Calculated properties

iridium (Ir) (space group Fm-3m), step edge parallel to [1-10] between (110) terraces, no reconstruction, monolayer-high, from the (5 5 -1) vicinal surface with 9.6 Å wide terraces
functional: DFT-PBEsol
decrease in step formation energy per step period upon structural relaxation: 3 meV
number of missing neighbors within 3.25 Å per step period, in excess of those of the terraces: 0.00
periodicity L along the step direction: 2.71 angstrom
step height: 1.36 angstrom